## LaPt2Ga [P6_3/mmc]
SevenNet-0 (machine-learned potential) results
bulk modulus B: 92 GPa

## Zr4VC3N2 [R-3m]
PET-OMAD-S (machine-learned potential) results
bulk modulus B: 243 GPa

## Ta4Co3 [P6/mmm]
MACE-MPA-0 (machine-learned potential) results
bulk modulus B: 217 GPa

## Co2Pd3Pt4 [C2/m]
EAM (force field) results
bulk modulus B: 264 GPa